Computed values

| Compound | Symmetry | System | Functional | Remark | Change in the rigid work of separation per Ni atom (from the pure crystal's) [eV] | Peak traction (in rigid separation) [GPa] | Relative change in the peak traction (from the pure crystal's) [%] |
|---|---|---|---|---|---|---|---|
| Al | Fm-3m | cleavage fracture on a (111) plane decorated with Ni_Al substitutional defects, 3.63 Ni per nm² or 1 per 4 primitive cells of the plane, neutral cell, cut between atomic planes 2.30 Å apart | DFT (r2SCAN) | not checked against measurements | 0.45 | 16.0 | 17.2 |